Crystal; Symmetry; System; Functional; Remark; Defect formation energy [eV]
ScCo2; Fd-3m, no. 227; neutral vacant Co site (VCo), 24-site supercell, μ_Sc at the Sc-rich limit; DFT (r2SCAN); -; 1.58
Ti5Ga2Sn; Fmmm, no. 69; neutral vacant Sn site (VSn), 32-site supercell, all Δμ = 0 relative to the elemental phases; DFT (LDA); doubtful: it includes the strain energy of another functional's geometry; 3.97